Computed values

CdMg2S3 in Fdd2
functional: HSE06 hybrid DFT
theoretical energy gap: 3.59 eV

ScAgBa2O4 in P4/mmm
functional: DD-r2SCANH with spin-orbit coupling
theoretical energy gap: 3.83 eV

Bi2Au3Cs3 in R-3m
functional: r2SCAN+rVV10
theoretical energy gap: 1.27 eV

V24CaSr11O72 in Pm
functional: r2SCAN meta-GGA
theoretical energy gap: 3.07 eV